When the reaction SiH4 → SiH3* + H* on dehydrated a-SiO2 (1.4 free OH nm⁻², strained and exposed Si) (1.45 nm² of surface per supercell) is calculated with ωB97M-V//r2SCAN+rVV10 (remark: r2SCAN+rVV10 missed its lab check on barriers; one patch of a glass that a learned potential made; the slab has a lower form), the transition-state energy relative to the adsorbed state is 0.45 eV and the apparent activation energy relative to the separated reactants is 0.11 eV.
We ran LAK on r2SCAN geometries on an O atom (bonded to 2 In, 1 Ga and 1 Zn; 3.74 Å from the defect) at interstitial H (charge +1; as a hydroxyl; nearest metals Ga at 2.4 Å, Zn at 2.5 Å, In at 2.5 Å, Zn at 2.7 Å and In at 2.7 Å) in amorphous In-Ga-Zn oxide (In:Ga:Zn = 4:2:3) (remark: such values missed their lab check; a learned potential made the glass; the sign means little, as η is near 1) and found that its nuclear quadrupole coupling constant C_Q of ¹⁷O is -2.13 MHz.
When the reaction O-H* + Hf(NMe2)4 → O-Hf(NMe2)3* + HNMe2 (Hf(NMe2)4 = tetrakis(dimethylamido)hafnium) at a full inhibitor layer of acetylacetone (enol) (bound by Hacac + OH* → C5H7O2* + H2O; 2.8 per nm²) on Co native oxide surface model: wurtzite CoO(0001), 5.7 OH/nm², all bridging (supercell area 1.40 nm², p_gas = 10 Pa) is calculated with transition-state theory on rev-vdW-DF2//r2SCAN+rVV10 (remark: not checked against measurements; from a constrained structure, not a true saddle; the true top may be higher; this method nearly closes the oxide's gap; with estimated vibrations), the log₁₀ of the net reaction rate per surface site (s⁻¹) at 150 °C, side reactions ignored is -17.6, the log₁₀ of the net reaction rate per surface site (s⁻¹) at 250 °C, side reactions ignored is -15.3 and the log₁₀ of the net reaction rate per surface site (s⁻¹) at 350 °C, side reactions ignored is -13.7.
When a gain peak (mostly the antisymmetric C-H stretch of CH3 bonded to N) in the infrared difference spectrum (after less before, reacting groups only, field normal to the surface, 20 cm-1 line width) of the step Si-H* + Hf(NEtMe)4 → Si-Hf(NEtMe)3* + HNEtMe on H-passivated Si(111) surface with one H bonded to each top-layer Si (computational cell 1.2 nm² in area) is calculated with r2SCAN+rVV10 (remark: not checked against measurements; this method's intensities are noisy on Si and Ge, and weak ones by twofold or more; the product may have lower forms), the height-matched single-line IR intensity gained per simulation cell is 40 km/mol.
We ran r2SCAN+rVV10//rev-vdW-DF2 on the reaction Ti(CH3)2Cp2* → Ti(CH2)(CH3)Cp2* + H* on Al-terminated Al3Ti(110) (remark: the same calculation in rev-vdW-DF2 missed its lab check; it probably has a faster way to split) and found that its activation energy from the adsorbed reactant is 1.18 eV and its transition-state level on the energy profile, with the gas-phase reactant as zero is 0.50 eV.
When a Ga atom (bonded to 5 O at 1.88 to 2.02 Å) in low-density a-InGaZnO4 (ρ = 5.53 g/cm³) (quenched, defect-free, sample ID 8) is calculated with LAK on r2SCAN geometries (remark: such values missed their lab check; a learned potential made the glass), the ⁷¹Ga quadrupolar coupling constant C_Q is -13.6 MHz.
We ran RPBE on Ni diffusion in fcc Al (bulk) (remark: the same calculation in r2SCAN missed its lab check) and found that its E_m of the Ni–vacancy complex on Al sites is 0.81 eV and its migration barrier of the Ni interstitial or interstitialcy is 0.93 eV.
When the gas-phase dissociation TeOCl2 → TeCl2 + O is calculated with B2GP-PLYP-D3(BJ)//ωB97X-D3(BJ) (remark: not checked against measurements), the ΔE_diss(0 K) is 3.70 eV.